Simulation summary

ordered VW0.5Mo0.5 (#216) was studied in DFT (r2SCAN), where its net magnetic moment equals 0.0 μB/atom.
Within DFT (PBEsol), AlGa2Ti4Ge5 (#119) is found to have a net magnetic moment of 0.0 μB/atom.
CuHf2N (#63) was studied in DFT (r2SCAN), where its net magnetic moment equals 0.0 μB/atom.
AlPdSc2 (#123) was studied in DFT (r2SCAN), where its net magnetic moment equals 0.0 μB/atom.
NZP-type CaTi4P6O24 was studied in hybrid DFT (HSE06), where its net magnetic moment equals 0.0 μB/atom.
Within r2SCAN+rVV10, ZrSc2N3 (#10) is found to have a net magnetic moment of 0.0 μB/atom.
Within r2SCAN+rVV10, α-P4S4 (#15) is found to have a net magnetic moment of 0.0 μB/atom.
AgTlTe2 (#129) was studied in r2SCAN+rVV10, where its net magnetic moment equals 0.0 μB/atom.